[r2SCAN meta-GGA] intermetallic ScMgSn (space group I4/mmm): density = 4.54 g/cm³, energy above competing phases = -25 meV/atom, cohesive energy = 3.53 eV/atom, states at Fermi level = 0.32 per eV per atom
[DFT (PBE)] NaBiTi₂O₆ (sodium bismuth titanium oxide) (space group R3): magnetic moment = 0.00 μB/atom